compound & space group & case & expt. & functional & remark & result \\
\hline
hcp Cu & P63/mmc & (0001) surface, 8.3 Å film & Cu (fcc, Fm-3m): work function 4.65 eV (polycrystal, photoelectric) & r²SCAN & - & work function 4.86 eV \\
magnesium zinc oxide (MgZnO₂) & R3̄m & (112̄0) slab, 6.0 Å film & - & GGA-PBEsol & - & mean distance to the nearest neighbour 2.000 Å; distance between the film's outermost nuclei 4.438 Å; shortest distance between two atoms 1.985 Å \\
strontium copper nickel arsenide (SrCuNiAs₂) & I4̄m2 & (100) slab, 8.3 Å film & - & GGA-PBEsol & - & surface energy 0.96 J/m² \\
yttrium rhodium carbide (YRh₃C) & Pm3̄m & neutral V_C defect, 40-atom cell, from the pure elements & - & r²SCAN & - & formation energy -0.24 eV \\
Bi2Sb2SeTe5 & - & As substituting for Te (next to 1 Bi and 2 Sb) in a sheet, 20% As & - & r²SCAN & doubtful & work function 5.22 eV \\
beta-Ga2O3 & C2/m & (100) surface, 11.9 Å film & - & PBE0@PBE & - & ionization potential 8.78 eV \\
yttrium scandium gallium nitride (Y₂ScGaN₄) & Cm & (010) slab, 6.5 Å film & - & GGA-PBEsol & - & mean distance to the nearest neighbour 2.012 Å; distance between the film's outermost nuclei 6.630 Å; shortest distance between two atoms 1.866 Å \\
HfS₂Se₂Zr & Cm & - & - & PET-OMat-S+D3(BJ) (machine-learned potential) & - & volume 23.0 Å³ per atom \\